Computed values

Formula & Space group & Case & Functional & Remark & Highest optical phonon frequency at Γ [1/cm] \\
\hline
GeSi$_5$ & I$\bar{4}$m2 & P = 1 GPa & PET-OMAD-S (machine-learned potential) & without LO-TO splitting & 499 \\